Calculated properties

When Zn₂SnSiAs₄ in I-42m, no. 121 (-0.8% equibiaxial strain in (001)) is calculated with mBJ, the computed min. direct gap is 0.712 eV.

We ran r2SCAN on Sn3C in Imm2 (remark: without LO-TO splitting) and found that its highest optical phonon frequency at Γ is 1500 cm^-1.

When LiSc2TaO6 in R3 (+1.5% biaxial strain in the (0001) plane) is calculated with r2SCAN (remark: without LO-TO splitting), the highest optical phonon frequency at Γ is 736 cm^-1.

We ran r2SCAN+rVV10 on Hf₃C₂ in R-3m, no. 166 and found that its average volume per atom is 14.8 Å³/atom.

When CsH₂N in P2₁/m, no. 11 is calculated with AM05, the average volume per atom is 19.0 Å³/atom.

We ran PBEsol on Ba₂GeSiN₄ in I-4, no. 82 and found that its m_e* is 1.29 m_e.

We ran PBEsol on KNbSe₃ in R-3, no. 148 and found that its bulk modulus B is 21 GPa.

We ran optB88-vdW on MoPt in P-6m2, no. 187 and found that its average volume per atom is 15.6 Å³/atom.

We ran LDA on Bi₂STeCl₂ in P3m1, no. 156 and found that its frequency of the lowest Γ-point optical mode (negative values denote imaginary frequencies) is 25.03 cm^-1.

We ran HSE06+D3(BJ) on ZrSn₂S₂Se₄ in P3m1, no. 156 and found that its frequency of the lowest Γ-point optical mode (negative values denote imaginary frequencies) is 25.44 cm^-1.

When Al₈PAs₃Sb₄ in R3m, no. 160 is calculated with HISS+SOC, the computed band gap E_g is 1.05 eV.

When Ti₂MoCN₂ in I4/mmm, no. 139 is calculated with PBEsol, the heat of formation is -1.25 eV/atom.